We ran r²SCAN on monoclinic CaAu₇In₂Si₂ (C2/m) and found that its density of states at the Fermi level is 0.35 per eV per atom.
We ran r²SCAN on hexagonal Ti₃Ir₂Sn₃ (P6̄2m) and found that its principal EFG component Vzz at the Ti site is 5.40 ×10²¹ V/m², its Ti quadrupolar asymmetry parameter ηQ is 0.08, its absolute value of the nuclear quadrupole coupling constant of titanium is 32.3 MHz, its Ti NQR frequency ν_NQR (highest line) is 6.91 MHz, its principal EFG component Vzz at the Sn site is -14.0 ×10²¹ V/m² and its Sn quadrupolar asymmetry parameter ηQ is 0.09.
When orthorhombic Tl₅SbS₄Cl₂ (Amm2) is calculated with r²SCAN+rVV10, the electron effective mass along a is 0.19 mₑ, the electron effective mass me* along the b direction is 0.45 mₑ and the me*[001] is 0.91 mₑ.
When orthorhombic ZrBi (Cmcm) is calculated with r²SCAN, the mean net atomic charge of Zr from Bader analysis is 1.14 e and the mean net atomic charge of Bi from Bader analysis is -1.14 e.
When Ti3BBi (Cmcm) is calculated with r²SCAN, the Im ε_inter at ħω = 0.5 eV is 37, the Im ε_inter at ħω = 0.75 eV is 26, the Im ε_inter at ħω = 1 eV is 25, the Im ε_inter at ħω = 1.25 eV is 23, the Im ε_inter at ħω = 1.5 eV is 22 and the Im ε_inter at ħω = 2 eV is 19.
We ran r²SCAN on the 121Sb Mössbauer spectrum of Ca2Pt4CuSb3 (P-4m2) and found that its average isomer shift relative to InSb is 2.06 mm/s.
We ran r²SCAN+U+rVV10 on K2NaCu2Br6 (C2/m) and found that its mean Bader atomic volume of potassium is 23.3 Å³, its mean Bader atomic volume of sodium is 9.4 Å³, its mean Bader atomic volume of copper is 16.2 Å³ and its mean Bader atomic volume of bromine is 40.2 Å³.
We ran r²SCAN+rVV10 on monoclinic PdVTe₄ (Cm) and found that its number of electrons in occupied 4d states per Pd atom is 9.2, its mean energy of the filled palladium 4d states measured from the Fermi level is -3.98 eV, its number of electrons in occupied 3d states per V atom is 3.9, its mean energy of the filled vanadium 3d states measured from the Fermi level is -1.80 eV, its number of electrons in occupied 5s states per Te atom is 1.9 and its mean energy of the filled tellurium 5s states measured from the Fermi level is -11.52 eV.
When quadruple perovskite CaCu₃Fe₄O₁₂ (Im3̄) is calculated with r²SCAN+U, the abs. cross section per particle volume (small sphere in water, 400–700 nm) is 15 μm²/μm³ and the abs. cross section per particle volume (small sphere in water, 700–1350 nm) is 7.7 μm²/μm³.
When rhombohedral BaMg₂Au₂Sn₂ (R3̄m) is calculated with r²SCAN, the free-carrier plasma frequency is 4.07 eV, the Fermi velocity vF (rms) is 7.76 ×10⁵ m/s, the product of resistivity and mean free path is 23.8 ×10⁻¹⁶ Ω m², the minimum unscreened plasma frequency is 3.12 eV, the maximum plasma frequency is 4.47 eV and the ρλ along the most favorable axis is 19.9 ×10⁻¹⁶ Ω m².
When tetragonal SrCu₂GaAl (P4/nmm) is calculated with r²SCAN, the unscreened plasma energy of the conduction electrons is 5.60 eV, the lowest of the three principal unscreened plasma energies is 4.49 eV, the lowest volume plasmon energy Ep is 12.45 eV, the negative of the ratio of the real to the imaginary part of the permittivity at 633 nm is 1.3, the solar absorptance αs (opaque) is 26 % and the visible light transmittance of a 10 nm film is 34 %.
We ran r²SCAN on orthorhombic Sc₃Cu₄Ga₄ (Immm) and found that its CIELAB lightness L* is 78, its CIELAB red-green coordinate a* is 0.00, its CIELAB yellow-blue coordinate b* is 3 and its C* value in CIELAB color space is 3.
We ran HSE on C7H3ClN4 (P21/c) and found that its calculated band-gap energy is 2.72 eV.
We ran r²SCAN + SOC on triclinic C₁₆H₁₂FNO₂S (P1̄) and found that its valence-band spin splitting is 0.00 meV, its coefficient α of the SOC-induced valence-band spin splitting is 0.00 eV Å, its spin splitting ΔCB is 0.00 meV and its CB spin-splitting coefficient α is 0.00 eV Å.
When tetragonal ZrTaV₂Ge₂ (P4mm) is calculated with r²SCAN, the CIELAB lightness L* is 78, the CIELAB red-green coordinate a* is 1, the CIELAB yellow-blue coordinate b* is 2 and the C* value in CIELAB color space is 2.
We ran r²SCAN on La3Cu4P4O2 (I4/mmm) and found that its CIELAB lightness L* is 71, its CIELAB red-green coordinate a* is -6, its CIELAB yellow-blue coordinate b* is -7 and its C* value in CIELAB color space is 9.
When Ba2Zn3Al2 (C2/m) is calculated with r²SCAN, the shortest Zn–Zn bond length is 2.60 Å, the nearest-neighbour bond length d(Zn–Al) is 2.63 Å and the nearest-neighbour bond length d(Ba–Zn) is 3.37 Å.
When trigonal CsLiThF₆ (P312) is calculated with r²SCAN, the me* is 0.72 mₑ.
When trigonal K₃U₂NpO₉ (P3̄m1) is calculated with r²SCAN, the electron effective mass in the ab plane is 20 mₑ and the me*[001] is 26 mₑ.
We ran r²SCAN on tetragonal Tb₂Pd₂Sn (P4/mbm) and found that its mean net atomic charge of Tb from Bader analysis is 1.57 e, its mean net atomic charge of Pd from Bader analysis is -1.24 e and its mean net atomic charge of Sn from Bader analysis is -0.65 e.
When monoclinic Ca₂Au₇Zn₂ (C2/m) is calculated with r²SCAN, the Im ε_inter at ħω = 3 eV is 5.0 and the Im ε_inter at ħω = 5 eV is 5.1.
We ran r²SCAN on HfTi2Pd4As4 (Pm) and found that its number of electrons in occupied 4s states per As atom is 1.6, its mean energy of the filled arsenic 4s states measured from the Fermi level is -12.10 eV, its number of electrons in occupied 4p states per As atom is 3.8 and its mean energy of the filled arsenic 4p states measured from the Fermi level is -4.19 eV.
When tetragonal HfCoGa₂ (I4mm) is calculated with r²SCAN, the abs. cross section per particle volume (small sphere in water, 400–700 nm) is 9.8 μm²/μm³ and the abs. cross section per particle volume (small sphere in water, 700–1350 nm) is 4.3 μm²/μm³.
When rhombohedral Ba₂BiNbO₆ (R3̄) is calculated with r²SCAN, the pressure coefficient of the band gap dE_g/dP is -24.6 meV/GPa, the calculated volumetric deformation potential of the energy gap is 3.28 eV, the calculated direct band gap deformation potential ∂Eg,dir/∂ln V is 3.30 eV and the inverse volume compressibility is 134 GPa.
We ran r²SCAN on tetragonal Mg₂AgAu₉ (P4/mmm) and found that its Im ε_inter at ħω = 3 eV is 8.7 and its Im ε_inter at ħω = 5 eV is 4.2.
We ran r²SCAN on monoclinic Ta₂Nb₄Au₃C₃ (C2/c) and found that its calculated band gap with SOC is 0.00 eV.
When Cd4BeS5 (I-4) is calculated with r²SCAN, the C16 is 9.1 GPa.
When iridium-193 Mössbauer spectra of tetragonal YIrB₄ (I4/mmm) is calculated with r²SCAN, the Ir Mössbauer isomer shift with respect to iridium metal is 0.71 mm/s.
When Y3Fe7Ga2 (R-3m) is calculated with r²SCAN, the yttrium 4d density of states at the Fermi energy per eV per yttrium atom is 0.35, the iron 3d density of states at the Fermi energy per eV per iron atom is 0.60, the gallium 4s density of states at the Fermi energy per eV per gallium atom is 0.038 and the gallium 4p density of states at the Fermi energy per eV per gallium atom is 0.33.
We ran HSE on triclinic NiNb₂Te₂O₁₀ (P1̄) and found that its size of the largest magnetic moment inside any nickel atomic sphere is 1.73 μ_B.
We ran r²SCAN on C14 FeBe₂ and found that its CIELAB lightness L* is 79, its CIELAB red-green coordinate a* is 1, its CIELAB yellow-blue coordinate b* is 1 and its C* value in CIELAB color space is 2.
When tetragonal CaRh₄In₆ (I4̄2m) is calculated with r²SCAN, the worst-axis ρ0λ is 23.9 ×10⁻¹⁶ Ω m².